Computed values

Task: estimate the r2SCAN meta-GGA result for interstitial Mn in rhombohedral lanthanum aluminate (in the most stable geometry along its diffusion pathway) (remark: rough, as the host's stress is far from linear; a rival form or path lies close; the supercell may bias an open shell's anisotropy; not checked against measurements).
Answer: lowest eigenvalue of the elastic dipole tensor in charge state +2, with the Fermi level at the VBM (positive for lattice expansion) 15.5 eV, intermediate principal value of the force dipole tensor (elastic dipole, positive for dilation of the crystal) in the +2 charge state, E_F at the valence band top 17.6 eV and largest principal value of the elastic dipole tensor in charge state +2 with the Fermi level at the VBM (positive for lattice expansion) 35.5 eV

Q: What does rev-vdW-DF2//r2SCAN+rVV10 give for the etch step HCl(g) → Cl (on 1 Zr) + H (on 1 O) (HCl splitting its H-Cl bond, starting over Zr and O) on hydroxylated ZrO₂(1̄11) (monoclinic) bearing 2.3 terminal OH/nm², 2.3 bridging OH/nm² and 2.3 H₂O/nm² (cell area 1.33 nm²) (remark: not checked against measurements)?
A: The reactant adsorption energy (negative if bound) is -0.33 eV, the energy of the product state with respect to the non-interacting reactants is -1.32 eV and the E_product,min − E_reactants for the same dissociation, product bonding not necessarily as written is -1.38 eV.

Task: estimate the r2SCAN meta-GGA result for an extra F atom in amorphous Cu50Ta50 (mean over cells) (remark: not checked against measurements; a learned potential made the glass).
Answer: zero-point vibrational correction to the heat of solution at the most favorable site, from F₂ gas 0.03 eV, zero-point energy correction to the activation energy for permeation, F₂(g) reference 0.01 eV and ZPVE correction to the diffusion activation energy -0.02 eV

Q: What does PBEsol on HSE06 geometries give for a C–Ti defect pair (C_O–Ti_Hf) in HfZrO₄ (HZO) (Pc) (polar orthorhombic phase, Hf and Zr in alternate (001) planes, charge +1, spin 1/2, on the O site with 2 Hf and 1 Zr at a mean 2.11 Å, about C1 symmetry, nucleus: Zr with 6 O at 2.03 to 2.28 Å and 1 C at 2.59 Å, 2.59 Å from the atom with the most spin) (remark: this charge is never the stable one)?
A: The spin density integrated over the atom's Voronoi cell is 0.088 electrons.

Task: estimate the PBEsol ΔSCF on r2SCAN+rVV10 geometries result for a C atom (in a molecule with no bond to the surface; bonded to N and 2 C; C-N 1.37 Å, C-C 1.40 to 1.41 Å) of intact adsorbed benzotriazole on β-Si3N4(0001) with 6.0 NH2 and 6.0 NH per nm² (coverage 0.67 per nm²) (remark: not checked against measurements).
Answer: core-level C 1s binding-energy shift (relative to C bonded to N and 2 C in gaseous benzotriazole, 1.38, 1.40 and 1.41 Å from its heavy neighbours) -1.60 eV

Task: estimate the PBE0-D3(BJ)//ωB97X-D3(BJ) result for the vapor-phase ligand metathesis of MoO₂F₂ with SiH(CH₃)₃ giving MoH(O)₂F and SiF(CH₃)₃ (remark: not checked against measurements).
Answer: ΔH_r(T = 298 K) -23.8 kJ mol⁻¹

Q: What does HSE06 on r2SCAN geometries give for an O atom (bonded to 2 Ga and 1 Zn; 3.48 Å from the defect) at interstitial H (charge -1; as a hydroxyl; nearest metals Zn at 2.4 Å, Zn at 2.5 Å, Ga at 2.6 Å, Ga at 2.7 Å and Zn at 2.7 Å) in amorphous Ga-Zn-O with Ga:Zn = 1:1 (remark: such values missed their lab check; a learned potential made the glass; metals trap two of the electrons; includes a lasting rearrangement of the glass)?
A: The electric quadrupole coupling constant C_Q of the O-17 nucleus is 5.77 MHz.

Task: estimate the optB88-vdW//rev-vdW-DF2 result for the reaction Ir(EtCp)(chd)* → Ir(cyclo[C(CHCH3)CHCHCHCH])(chd)* + H* on Ir(111) precovered with 5.6 NH per nm² (1.61 nm² cell, chd: 1,3-cyclohexadiene) (remark: the same calculation in rev-vdW-DF2 missed its lab check on clean surfaces' barriers; the barrier may be too high, as the path starts above the reactants' lowest state; counts from the reactant's rearranged layer; the top may be too high, as its layer is in a higher form than the reactant's; the search may have missed a lower arrangement of the layer).
Answer: transition-state energy relative to the gas-phase reactant 0.53 eV

Task: estimate the HSE06 hybrid DFT result for model 2 of the a-SiO₂/a-InGaZnO₄ interface with a nearby O vacancy and added N (distance from interface 2 into the amorphous InGaZnO₄: 1.3 Å) (remark: one site in one model; a lower structure may be missing; includes a wider rearrangement of the stack; an unsure charge correction; not checked against measurements).
Answer: binding energy of N relative to a free N atom (positive if bound), Fermi level at the VBM of amorphous InGaZnO₄ 7.82 eV and energy released on binding a free N atom, with the Fermi level at mid-gap of amorphous InGaZnO₄ 3.89 eV

Task: estimate the optB88-vdW on rev-vdW-DF2 geometries result for an ordered monolayer of the phosphonic acid C11H25O3P (R-PO(OH)2 → RPO3H* + ½ H2, R = undecyl) on bare Ta(110) (5.21 molecules per nm², 2 per cell) (remark: not checked against measurements).
Answer: energy of reaction per attached molecule starting from the unfunctionalised substrate and the gas (negative if downhill) -4.33 eV

Q: What does PBEsol ΔSCF on r2SCAN+rVV10 geometries give for a C atom (in C4F5; bonded to 2 C and F; C-C 1.33 to 1.40 Å, C-F 1.44 Å) of reacted hexafluorobutadiene (split into C4F5 (on Mg and O) and F (on Mg)) on clean (100)-oriented MgO surface (adsorbed at a surface density of 0.71 × 10¹⁴ per cm²) (remark: its lab check passed, but had no case like this; other products may be lower)?
A: The binding energy E_b of the carbon 1s level with respect to the vacuum level of the surface without adsorbates (calibrated to one measured line) is 291.70 eV.

Task: estimate the r2SCAN+rVV10//rev-vdW-DF2 result for the reaction HfH(cyclo[CCHCHCHCH])Cp(NH)Cl* → HfH(cyclo[CCHCHCHCH])Cp(NH)* + Cl* on Hf/N-terminated HfN(100) (remark: this method puts whole depositions too far uphill).
Answer: Δ_rE for separately adsorbed species -0.12 eV